First-principles data

Compound, System, Theory, Remark, ⁶⁹Ga principal hyperfine coupling constant (smallest in magnitude) [MHz], Gallium-69 hyperfine parameter along the principal axis of second-strongest coupling [MHz], Principal value of A(⁶⁹Ga) with the greatest magnitude [MHz]
GaN, "Sc-N pair (Sc(Ga)–Nᵢ), charge 0, spin 1/2, about C1 symmetry, nucleus: Ga with 4 N at 1.93 to 1.96 Å, 4.48 Å from the atom with the most spin", HSE06, the isotropic part lacks core polarization, 7.45, 7.59, 12.1
GaAs, "Si-vacancy pair (Si(Ga)–Va(As)), charge +1, spin 1/2, about Cs symmetry, nucleus: Ga with 4 As at 2.44 to 2.49 Å, 4.04 Å from the atom with the most spin", HSE06, this charge is never the stable one; the isotropic part lacks core polarization, 54.1, 55.1, 78.0